Computed values

Compound  Symmetry  Functional  E_f [eV atom⁻¹]
CNb2Se2  #166  rev-vdW-DF2  -0.85